DFT results

According to HSE06, Mg2Zn2SSe2Te (Amm2, #38) has a mean atomic volume of 25.3 A^3/atom.
At the PBEsol level, Cs3KRb2O6 (Imm2, #44) (biaxial ε_∥ = +1.2%, (001) plane) shows a harmonic mean of the directional hole effective masses of 2.018 mₑ, a strain energy of 0.834 meV atom⁻¹ and an average in-plane normal stress (+ tensile, − compressive) of 0.618 GPa.
At the PBEsol level, FeCo2Rh (I-4m2, #119) shows a volumetric mass density of 10.02 g/cc, a mean nearest-neighbour distance of 2.527 angstrom, a unit-cell parameter a of 3.574 angstrom, a lattice parameter c of 7.176 angstrom and a mean distance d_avg of the 12 nearest atoms from the Co site of 2.530 angstrom.
At the PET-OMat-S (machine-learned potential) level, Zr2VGe6 (C222, #21) shows a mean atomic volume of 17.2 A^3/atom.
According to PET-OMat-S (machine-learned potential), MoW2Ge (Ama2, #40) has an isotropic shear modulus μ (Hill approximation) of 118.5 GPa, a Young's modulus (Voigt–Reuss–Hill average) of 307.8 GPa, a VRH Poisson's ratio of 0.299, a longitudinal sound speed in the polycrystalline material of 5.356 km s⁻¹, a polycrystalline shear wave velocity of 2.870 km s⁻¹ and an elastic Debye temperature θ_D of 383.0 K.
At the MACE-MPA-0 (machine-learned potential) level, Co7Pd (P-6m2, #187) (biaxial ε_∥ = +0.5%, (10-10) plane) shows a mean atomic volume of 11.6 A^3/atom.
At the PBEsol level, ZrNi2Si5 (I4/mmm, #139) shows a computed E_gap of 0.00 eV.
According to RPA@r²SCAN, TiVB2 (Amm2, #38) has a formation enthalpy of -0.84 eV per atom.
According to PBEsol, Fe4Co5 (I4/mmm, #139) has a mean atomic volume of 10.9 A^3/atom.
According to TASK, BaCo2F6 (P-31m, #162) has a maximum local spin moment of 2.803 μ_B.
At the HSE06 level, Hf2MoGe2 (P4/mbm, #127) shows a formation enthalpy of -0.70 eV per atom.
According to PET-OMat-S (machine-learned potential), HfTa2WC3 (R3m, #160) has a c44 of 113.4 GPa, a VRH Poisson's ratio of 0.269, a longitudinal sound speed in the polycrystalline material of 5.602 km s⁻¹, a polycrystalline shear wave velocity of 3.150 km s⁻¹ and an elastic Debye temperature θ_D of 449.4 K.